Simulation summary

With HSE06, we obtain for CsPdO₆Br in P312, #149 (on the lattice of CsPdO6I) a theoretical electronic band gap of 2.86 eV.
With AM05, we obtain for CaSn₂O₅ in C2/c, #15 a directionally averaged hole effective mass (harmonic mean) of 2.174 mₑ.